Computed values

compound, space group, case, method, remark, result, experiment
Sc7Ta8N16, P-3m1, (10-10) surface, r²SCAN, -, surface energy 2.16 J/m², -
BeThN2, P21/m, -, SCAN, -, density 8.87 g/cm³, BeThN2 (hexagonal): density = 9.464 g/cm³ (X-ray density)
Al16O23, P1, -, r²SCAN, -, density 3.56 g/cm³; energy above competing phases 61 meV/atom; cohesive energy 6.34 eV/atom, -
orthorhombic antiperovskite Ba3GeO, -, -, r²SCAN, -, volume 31.1 Å³ per atom, -
K7BaSbTe3, Immm, (101)-oriented surface, band alignment in G0W0 (on r2SCAN's bands), -, ionisation energy by G0W0 3.48 eV, -
Cd3Al7B12, P-6m2, -, r²SCAN, -, mean surface energy of the equilibrium shape 0.59 J/m²; share of the equilibrium shape on its main form of face 63 %; flatness of the equilibrium shape 4.82; elongation of the equilibrium shape 1; formation energy of a 5 nm particle 0.070 eV per atom, -
CaAgSF, Pccm, Na on Ca's site, a hydrogen-like model (on r2SCAN+rVV10's band mass), a hydrogen-like estimate, "dopant acceptor level above the valence-band top 0.04 eV; defect's deepest level, from the nearer band edge 0.04 eV", -
In3Ta2S4, R-3m, -, vdW-DF3-opt2, -, volume 21.5 Å³ per atom, -
Cu4Be, C2/m, -, r²SCAN, -, net moment 0.00 μB per atom, -
corundum-type V2O3, R-3c, (01-12)-oriented surface, r²SCAN, -, surface energy 1.38 J/m², -
CuMg15Ni16O32, I4/mmm, -, r2SCAN+U, -, shear modulus 114 GPa; Young's modulus 285 GPa, -
Ir8Ge7B, Pm, -, r²SCAN, -, bulk modulus 197 GPa, -
CaMgAl2Si2N6, Pc, (010)-oriented surface, r²SCAN, -, surface energy 1.75 J/m², -
Ir2Si3S3, R-3, -, r²SCAN, -, bulk modulus 148 GPa, -
Ir2Zn2Sb, Pcca, -, r²SCAN, -, density 12.92 g/cm³; energy above competing phases 181 meV/atom; cohesive energy 4.06 eV/atom; states at Fermi level 0.35 per eV per atom, -
Ga32As8P23N, P-42m, (110)-oriented surface, r²SCAN, -, surface energy 0.83 J/m², -
CuHgZnAlTe4, I-4, -, r2SCAN+rVV10, -, energy above competing phases 3 meV/atom, -
Sr24MoSi7O8, Pm, -, r2SCANh, -, net moment 0.00 μB per atom, -
Cd5Te4Se, P3m1, -, r2SCAN+rVV10, -, shear modulus 13 GPa; Young's modulus 36 GPa, -
Zr5CN4, R-3m, dilute Cu solute, LDA, -, heat of solution of Cu 2.60 eV; heat of solution of Cu at saturation 2.69 eV; change of volume by one atom of Cu 10.3 Å³; excess of the heat at saturation over that from the element 0.09 eV, -
CaBe2As2, P-3m1, -, r2SCANh, -, energy of formation -0.78 eV per atom, -
GeTe3, Pmm2, (021)-oriented surface, r2SCAN+rVV10, -, surface energy 0.22 J/m², -
Ba2CaGa2N4, Pnna, -, an estimate of Ce³⁺'s light (r2SCAN+U ΔSCF and a learned potential's force constants), -, estimated Stokes shift of Ce³⁺ 0.27 eV; estimated width of each of Ce³⁺'s two emission bands at 300 K 210 meV, -
Tl15Sr16AuBr32Cl16, Cmm2, -, r2SCAN+rVV10, -, bulk modulus 23 GPa, -
Rh3Pt3Sn2Bi4, P-3m1, -, r2SCAN+rVV10, -, energy of formation -0.32 eV per atom, -
W2NiP4, R-3m, "(0001)-oriented surface, spin polarization neglected", r²SCAN, -, work function 5.69 eV, -
Mg2Ni3Pt, Cmcm, (130)-oriented surface, r²SCAN, -, surface energy 1.71 J/m², -
CaGeO3 wollastonite, P-1, -, r²SCAN, -, density 3.69 g/cm³; energy above competing phases 12 meV/atom; cohesive energy 5.42 eV/atom, density = 3.75 g/cm³ (wollastonite type)
NiReSbO7, P-3, -, r2SCAN+U+rVV10, -, density 6.01 g/cm³; energy above competing phases 54 meV/atom, -
ZrWO4, P21/c, -, SCAN, -, energy of formation -2.87 eV per atom, -
YNi4Si, Cmmm, (110)-oriented surface, r²SCAN, "on the YNi side of (110), nearest to Ni", barrier to splitting adsorbed NH3 in r2SCAN 0.59 eV; transition-state energy for splitting NH3 in r2SCAN -0.35 eV; energy of NH3's fragments side by side in r2SCAN -2.51 eV, -
Ti4N3, C2/m, -, r²SCAN, -, density 5.15 g/cm³; energy above competing phases 1 meV/atom; cohesive energy 6.50 eV/atom; states at Fermi level 0.48 per eV per atom, -